| crystal | symmetry | system | functional | remark | result |
|---|---|---|---|---|---|
| VSn5Zn5LiN12 | Pc | (031) slab | r²SCAN | may be polar | surface energy 1.49 J/m2 |
| Bi3In4Sb | P4mm | - | r2SCAN+rVV10 | - | volume 30.1 Å³/atom |
| NiBa2TeO6 | R-3m | (11-20) slab | r2SCAN+U | - | surface energy 0.95 J/m2 |
| Sn3Mn4Ca4Sb | P4mm | double counting: fixed, bands: r2scan, kelvin: 600 | r2SCAN+DMFT at 600 K with a fixed double counting | - | resistivity's change with a tenth of the assumed scattering rate 5 %; paramagnet's power factor at 600 K by DMFT 2.9 μW/(cm K²); paramagnet's electronic thermal conductivity at 600 K by DMFT 1.6 W/(m K) |
| SrPo2O8B2 | R-3m | - | r2SCAN+rVV10 | - | volume 12.0 Å³/atom |
| OsFeCa2O6 | Pca2_1 | - | r2SCAN+U | - | formation energy -2.31 eV/atom |
| Pd3Ga | I4/mmm | - | r²SCAN | - | density 11.02 g/cm³; cohesive energy 4.25 eV/atom; states at Fermi level 0.36 per eV per atom |
| Sn2BiTe3 | Cmcm | - | vdW-DF-cx | - | density 7.48 g/cm³; energy above competing phases 60 meV/atom; states at Fermi level 0.34 per eV per atom |
| RhBaSiH | P4/nmm | - | r²SCAN | - | volume 20.3 Å³/atom |
| PdZn4O5 | P4_2/mmc | - | r2SCAN, harmonic | - | lowest optical phonon at Γ (negative if imaginary) by r2SCAN 33 cm⁻¹; highest phonon at Γ without the LO shift by r2SCAN 616 cm⁻¹; lowest phonon among the waves that double the cell (negative if imaginary) by r2SCAN 16 cm⁻¹; most imaginary phonon (negative, or 0 if there is none) by r2SCAN 0 cm⁻¹; top of the phonon spectrum by r2SCAN 616 cm⁻¹; mean phonon frequency by r2SCAN 325 cm⁻¹ |
| V3Bi5O15 | P1 | - | r2SCAN+U | - | theoretical least direct gap 2.70 eV |
| PdO2 | Pnnm | - | r²SCAN | - | bulk modulus 208 GPa |
| NaCl-type ThN | - | - | r²SCAN | - | width of the clear window above the lowest plasmon 0.00 eV; width of the hyperbolic range of photon energy 0.00 eV; chroma C* 49; lightness L* 80; redness a* -7; yellowness b* 49 |
| NiCoV2 | P4/mmm | - | PBEsol | - | bulk modulus 239 GPa |
| Al4Cu | I4/m | - | r²SCAN | - | net magnetic moment 0.00 μB/atom |
| LaYO2Te | I4mm | - | r²SCAN | - | formation energy -3.26 eV/atom |